First-principles data

RbB5C (I4/mmm, #139) by DFT-r2SCAN → average volume per atom 10.4 Å³ per atom
GaLiRb2F6 (Fm-3m, #225) by DFT-PBEsol → ΔHf -2.84 eV per atom
Mo2KTeF5 (P4/mmm, #123) by r2SCAN+U → volumetric mass density 4.33 g/cc, energy above the convex hull of competing phases 197 meV atom⁻¹, electronic density of states at the Fermi level N(EF) 0.14 per eV per atom
SnCuSc (P6_3mc, #186) by DFT-r2SCAN → volumetric mass density 6.59 g/cc, energy above the convex hull of competing phases 18 meV atom⁻¹, cohesive energy per atom 4.32 eV per atom, electronic density of states at the Fermi level N(EF) 0.15 per eV per atom